Ta3PdPt2 (P4/mmm) | DFT-PBEsol | elastic modulus C33: 423.1 GPa | elastic modulus C44: 154.8 GPa | Poisson's ratio (Hill): 0.303 | speed of sound (longitudinal, polycrystalline): 4.766 km s⁻¹ | aggregate shear-wave velocity V_S: 2.535 km s⁻¹ | elastic-constant Debye temperature T_D: 335.8 K